Simulation summary

formula & space group & system & method & remark & isotropic hyperfine constant a(²⁵Mg) [MHz] & ²⁵Mg axial hyperfine parameter b (A∥ = a + 2b) [MHz] \\
\hline
magnesium oxide & No. 225 & oxygen monovacancy, charge +1, spin 1/2, about Oh symmetry, nucleus: Mg with 6 O at 2.09 to 2.14 Å, 2.91 Å from the atom with the most spin, mean of 24 alike & r2SCAN on HSE06 geometries & the isotropic part lacks core polarization & -0.43 & -0.05 \\